First-principles data

| Formula | Space group | Case | Theory | Distance between the Zr-S neighbours that the load stretches most (at 0% tensile strain) [Å] | Distance between the Zr-S neighbours that the load stretches most (at 1% tensile strain) [Å] | Distance between the Zr-S neighbours that the load stretches most (at 2.5% tensile strain) [Å] | Distance between the Zr-S neighbours that the load stretches most (at 5% tensile strain) [Å] | Distance between the Zr-S neighbours that the load stretches most (at 7.5% tensile strain) [Å] | Distance between the Zr-S neighbours that the load stretches most (at 8.8% tensile strain) [Å] |
|---|---|---|---|---|---|---|---|---|---|
| ZrS2 | P-3m1 | 1T, uniaxial stress, tensile along [0001], other stress components fully relaxed | r2SCAN+rVV10 | 2.566 | 2.566 | 2.567 | 2.567 | 2.568 | 2.568 |